Calculated properties

Compound; Case; Method; Remark; Result
bare silicon (001) wafer surface, 2×1 reconstructed; "reaction SiH2Cl2(g) → SiH2Cl* + Cl* (dissociative adsorption; the two halves go to the two atoms of one dimer) at whichever two nearby dimer atoms give the lowest path (bare Si and bare Si), lateral cell area of 2.36 nm²"; transition-state theory on HSE06-D3(BJ)//r2SCAN+rVV10; r2SCAN+rVV10 missed its lab check on barriers; "log10 of the rate of crossing the barrier in s⁻¹ (from the gas at 1 Torr, per free site, 400 °C) 4.4; log10 of the rate of crossing the barrier in s⁻¹ (from the gas at 1 Torr, per free site, 600 °C) 3.7; log10 of the rate of crossing the barrier in s⁻¹ (from the gas at 1 Torr, per free site, 800 °C) 3.3; log10 of the rate of crossing the barrier in s⁻¹ (from the gas at 1 Torr, per free site, 1000 °C) 3.1; log10 of the rate constant of crossing the barrier in s⁻¹ (from the adsorbed state, 400 °C) 11.6; log10 of the rate constant of crossing the barrier in s⁻¹ (from the adsorbed state, 600 °C) 11.7"
(-111) facet of monoclinic HfO2 hydroxylated to 2.3 terminal and 2.3 bridging OH sites per nm²; band of the bend of OH bonded to Hf (one mode per cell) at the reacting site before the step O-H* + HfBr4 → O-HfBr3* + HBr, A_cell = 1.3 nm²; PBEsol; such values missed their lab check in r2SCAN+rVV10; harmonic wavenumber 686 cm-1
shorted FeCAP made of (001)-oriented Pca21 Hf0.5Zr0.5O2 and (111)-oriented, nitrogen-terminated NbN electrodes; 8-cation-layer ordered-alloy film, NaCl-type NbN coherently strained to it, single domain, atomically abrupt interfaces, cubic fluorite as the polarization reference; r2SCAN+rVV10; "the same calculation in HSE06 missed its lab check; an electrode reconstructed"; "electron barrier (interface that the polarization points away from) 2.06 eV; electron barrier (interface that the polarization points toward) 3.47 eV; hole barrier (interface that the polarization points away from) 2.64 eV; hole barrier (interface that the polarization points toward) 1.22 eV"
a-Al2O3/SnO(001) heterostructure; "Sn atom (bonded to 4 O at 2.17 to 2.25 Å; 6.5 Å into the SnO from the interface) in a stack"; r2SCAN ΔSCF on HSE06+D3(BJ) geometries; "atoms' shifts narrowly missed their lab check; one small model of the interface"; core-level Sn 3d binding-energy shift (relative to the mean line inside the SnO) -0.02 eV
α-AlF3(01-12) (CN = 5 site); ligand transfer F* + GaCl3 → Cl* + GaFCl2, which hands Cl to a top Al atom (originally bonded to 5 F), A = 1.92 nm² per surface cell; rev-vdW-DF2//r2SCAN+rVV10; "not checked against measurements; the ligand ends on another atom"; reaction energy (from the separated reactants to the separated products) 0.69 eV
amorphous In-Ga-Zn oxide (In:Ga:Zn = 1:1:2); "H atom (of a hydroxyl; nearest O at 1.033 and 1.51 Å; its O has Ga at 1.88 Å (which has 4 O), Zn at 2.03 Å (3 O), In at 2.30 Å (6 O)) at interstitial H (charge -1; as a hydroxyl; nearest metals Ga at 2.3 Å, Zn at 2.4 Å, Zn at 2.5 Å, Ga at 2.6 Å and In at 2.8 Å)"; HSE06 on r2SCAN geometries; "such values missed their lab check, which had only other elements; a learned potential made the glass; metals trap two of the electrons, and in HSE06 such forms are almost never as stable as charge +1; includes a lasting rearrangement of the glass"; "quadrupole coupling C_Q of ²H 0.128 MHz; field-gradient asymmetry η 0.04"
breaking of the Hf-O bond in a cluster model of HfO2, Hf(OH)3-OHf(OH)3, on reaction with F⁻ in the aqueous phase; no further explicit waters, etchant at 1 mol/L, a path on which the metal first binds the new group; LC-ωPBE-D3(BJ)/SMD//B3LYP-D4; "this method missed its lab check; the change with temperature is unreliable; the metal has fewer neighbors than in many solids, so may react far more easily than its film; the metal may hold too few waters; with so few waters the separated reactants lie too high, so the etchant seems too reactive; ωB97M-V's barriers on metals are below measured ones; forms with a further bridge, which can be much lower, were left out"; log10 of the Eyring rate per bond in s⁻¹ (80 °C, 1 mol/L of etchant) -3.5
gaseous Ta(SiH3)Cl4; name: tetrachloro(silyl)tantalum; binary-encounter-Bethe (BEB) theory on Hartree-Fock orbitals with an ωB97M-V threshold; "not checked against measurements; Hartree-Fock's electronic state may differ from DFT's"; "total electron-impact ionization cross section at 70 eV 19.7 Å²; total electron-impact ionization cross section at 100 eV 18.9 Å²; total electron-impact ionization cross section at 200 eV 14.7 Å²; total electron-impact ionization cross section at 500 eV 8.43 Å²; total electron-impact ionization cross section at 1000 eV 5.06 Å²"
C_S point defect in suspended monolayer 1T-ZrS2; -; r2SCAN+rVV10; "the same atoms are lower as another defect; one charge is never the lowest in HSE06 (negative U); such values missed their lab check"; "transition level above valence band (+1/0) 0.61 eV; transition level below conduction band (+1/0) 0.93 eV; transition level relative to the vacuum level (+1/0) -6.19 eV; transition level above valence band (0/-1) 1.09 eV; transition level below conduction band (0/-1) 0.45 eV; transition level relative to the vacuum level (0/-1) -5.71 eV"
dissociative (e,2e) reaction of gas-phase BCl(OH)2 leading to neutral B(OH)2 and the Cl⁺ ion; -; CCSD(T)//ωB97X-D3(BJ); not checked against measurements; thermochemical threshold energy at 0 K 18.09 eV
wurtzite InN; nitrogen-site arsenic; DD-RSH-CAM; "a charge may not be stable; this method missed its lab check"; highest stable charge 2 e
amorphous SiO2 with 4.1 OH per nm²; "reaction [C4H7O2]* + Mo(CO)6 → [C4H7O2]Mo(CO)5* + CO at a full inhibitor layer of butanoic acid (bound by nPrCOOH + OH* → C4H7O2* + H2O; 3.4 per nm²), less one molecule per cell,, 1.45 nm² cell"; r2SCAN+rVV10; "an unconfirmed saddle; one patch of a glass that a learned potential made; the slab has a lower form"; "Bader charge of the reacting O atom at the transition state -1.25 e; Bader charge of the reacting Mo atom at the transition state 1.47 e; Bader charge of the reacting C atom at the transition state 1.16 e"
amorphous Si3N4 with 4.3 NH2 and 4.3 NH per nm², carrying the product of N-H* + MoO2Br2 → N-MoO2Br* + HBr; reaction MoO2Br* + H2 → MoHO2* + HBr, 1.16 nm² cell, gas at 10 Pa; transition-state theory on HSE06-D3(BJ)//r2SCAN+rVV10; "not checked against measurements; its edge-sharing tetrahedra may be unusually reactive; one patch of a glass that a learned potential made; the precursor's own reaction is doubtful; the slab has a lower form"; "Arrhenius activation energy of the reaction from the adsorbed state (250 °C) 1.12 eV; log10 of the rate constant of the reaction from the adsorbed state in s⁻¹ (250 °C) -0.8; log10 of the reaction probability per collision (250 °C) -13.3"
FCC Au grain boundary (Σ9, asymmetric tilt, axis [1-10], planes (111)/(-1-15)); -; RPBE; "the same calculation in r2SCAN missed its lab check; may depend on the cell's size"; grain boundary energy 0.252 J/m²
low-density amorphous structure of InGaZnO4 at 5.53 grams per cubic centimetre; "In atom (neighbours O at 2.12, 2.16, 2.18, 2.22 and 2.33 Å; nearest metal Ga at 2.97 Å; 5.89 Å from the defect) at an O vacancy (charge +1; the missing O was bonded to 1 Ga and 2 Zn; nearest metals Ga at 1.8 Å, Zn at 1.9 Å, Zn at 2.2 Å, Zn at 3.2 Å and Zn at 3.5 Å)"; HSE06 on r2SCAN geometries; "a learned potential made the glass; this form is never the stable one in HSE06"; "net s spin on the atom (in its PAW sphere) 0.027 electrons; net p spin on the atom (in its PAW sphere) 0.024 electrons; net d spin on the atom (in its PAW sphere) 0.014 electrons"
rutile TiO2 with 1 Ge for Ti in 8 formula units; (110) film clamped to the lattice of RuO2, space group Cm, the ideal rutile cell's axes a ≤ b; PBEsol; "not checked against measurements; for one orientation of the dopants"; "lattice constant a 4.485 Å; lattice constant b 4.485 Å; lattice constant c 3.094 Å; volume per formula unit 31.12 Å³; largest deviation of a cell angle from 90° 0.8 degrees"